First-principles data

zinc-blende GeSi in F-43m, As on Si's site, in the growth that favours it most / r2SCAN with HSE06 band edges (remark: further charges may be stable) / defect formation energy at the valence band maximum (q = +1) 0.03 eV
Cd$_{5}$OS$_{4}$ in I$\bar{4}$m2, nitrogen substituting for oxygen (N$_{\mathrm{O}}$), under the most favorable growth conditions for the defect / r2SCAN with HSE06 band edges / defect formation energy at the valence band maximum (q = +1) 3.56 eV / defect formation energy at the valence band maximum (q = 0) 2.69 eV / defect formation energy at the valence band maximum (q = -1) 4.27 eV